DFT results

Compound	Symmetry	Case	Method	Remark	Result	expt.
ZrGeO4	Cmmm	(100) surface, 9.8 Å film	DFT-PBEsol	-	theoretical min. direct gap 0.679 eV	-
ordered Sn0.75Si0.25S2	-	freestanding sheet	HSE06@PBE	-	valence band maximum below the vacuum level 7.13 eV	-
Nb2WMo	Cmmm	(010) surface, 9.1 Å film	DFT-PBE	doubtful: it includes the strain energy of another functional's geometry	γ_surf 2.53 J/m²	-
ordered Si0.5Ge0.5	C2/m	Sb_{Ge} (site 3 of 3), with 8.33% antimony	DFT-r2SCAN	-	theoretical max. energy gap near EF 0.677 eV; theoretical E_gap (HOMO-LUMO) 0.000 eV	Si0.5Ge0.5 (alloy, amorphous): optical gap 1.43 eV (film, hydrogenated a-Si,Ge:H, about 50 at.% Ge, magnetron sputtered, Tauc plot)
ScGaAl2O6	R3	-	DFT (LDA)	-	mass per unit volume 4.702 g/cm^3; average nearest-neighbor distance ⟨dNN⟩ 1.887 Å; unit cell dimension a 4.918 Å; c 13.38 Å; mean Ga–neighbor distance (6 nearest neighbors) 2.009 Å; mean Sc–neighbor distance (6 nearest neighbors) 2.091 Å	-
NbMoIr2Si2	Pmc21	-	SevenNet-l3i5 (machine-learned potential)	-	bulk modulus K 221 GPa	-
(0001) alpha-cobalt surface	P63/mmc	11.9-Å-thick slab	DFT-PBEsol	-	average nearest-neighbor distance ⟨dNN⟩ 2.402 Å; extent of the slab's atomic coordinates along the surface normal 9.859 Å; separation of the closest pair of atoms 2.394 Å	-
bismuth oxytelluride (Bi2O2Te)	I4/mmm	(101) facet, 7.6-Å-thick slab	DFT-PBEsol	-	theoretical Eg 0.94 eV	-